Simulation summary

A sheet of GaTe was studied in DFT-r2SCAN, where its theoretical bandgap energy equals 1.79 eV.
Within MACE-MPA-0 (machine-learned potential), Zn3Sb2O8 (space group C2/c) is found to have a volume per atom of 15.4 Å³ per atom.
Mg4ZrSnO8 (space group P2/m) (+4.5% biaxial strain in the (001) plane, other dimensions held) was studied in MACE-MPA-0+D3(BJ) (machine-learned potential), where its strain-induced change in total energy equals 39.56 meV per atom and its mean in-plane stress (negative in compression) equals 9.813 GPa.
PtPd$_2$NiSi$_4$ (space group P4mm) was studied in MACE-MPA-0 (machine-learned potential), where its volume per atom equals 13.7 Å³ per atom.
Ru4Ir (space group P-3m1) was studied in CHGNet 0.3.0 (machine-learned potential), where its volume per atom equals 14.1 Å³ per atom.
Within SevenNet-0 (machine-learned potential), Cd$_2$AsCl (space group P3m1) is found to have an incompressibility of 25 GPa.
ordered Ge$_{0.625}$Si$_{0.375}$ (space group P3m1) was studied in PET-OMAD-S (machine-learned potential), where its volume per atom equals 21.6 Å³ per atom.
CsMn$_2$P$_6$O$_{18}$ (space group P$\bar{1}$) was studied in PBE+U, where its maximum local spin moment equals 4.640 μ_B.
In experiments on SnO2 (rutile, P42/mnm) at ambient pressure, the highest zone-centre phonon is 777 cm⁻¹ (single crystal, B2g mode). rutile SnO2 (space group P42/mnm) (at 4 GPa) was studied in rigid-ion Morse (force field) (remark: without LO-TO splitting), where its ω$_{max}$(Γ) equals 881 cm^-1.
melilite-type Sr$_2$MgGe$_2$O$_7$ was studied in HSE03, where its theoretical minimum vertical band gap equals 5.286 eV.
Within DFT-PBEsol, LaNi$_2$Si$_3$ (space group P6/mmm) (+1.6% biaxial strain in the (0001) plane) is found to have a cell length a of 5.274 Å, a length of lattice vector c of 3.773 Å, a crystallographic density D$_x$ of 6.221 g/cm3, a ⟨d$_{NN}$⟩ of 2.528 Å, a d$_{min}$(La–first shell) of 3.045 Å and a largest La–ligand distance in the first coordination shell of 3.243 Å.
Measurements on PbTiO3 (P4mm) find a bulk modulus of 81.56 GPa. Within PW91, cubic perovskite lead titanium oxide is found to have an incompressibility of 175 GPa.